According to transition-state theory on ωB97M-V//r2SCAN+rVV10, H2 adsorbed on product state of O-H* + CoCp2 → O-Co(C₅H₅)* + CpH on a-HfO₂ at 6.7 OH nm⁻² (A = 1.19 nm² per cell) (remark: not checked against measurements; one patch of a glass that a learned potential made; the precursor's own reaction is doubtful; the reference surface relaxed to a lower form) has a log10 of the first-order rate constant for molecular desorption in s⁻¹ at 150 °C of 12.6, a log10 of the first-order rate constant for molecular desorption in s⁻¹ at 250 °C of 12.6, a log10 of the first-order rate constant for molecular desorption in s⁻¹ at 350 °C of 12.6 and a log10 of the first-order rate constant for molecular desorption in s⁻¹ at 450 °C of 12.5.
At the transition-state theory on optB88-vdW//r2SCAN+rVV10 level, (1-ethyl-1,4-cyclohexadiene)(ethylbenzene)ruthenium adsorbed on a full inhibitor layer of pyridine (bound by pyridine → C5H4N* + ½ H2; 4.7 per nm²) on clean (111) surface of copper (A = 1.48 nm² per cell) (remark: not checked against measurements; with estimated vibrations) shows a log10 of the first-order rate constant for molecular desorption in s⁻¹ at 150 °C of 9.6, a log10 of the first-order rate constant for molecular desorption in s⁻¹ at 250 °C of 11.4 and a log10 of the first-order rate constant for molecular desorption in s⁻¹ at 350 °C of 12.7.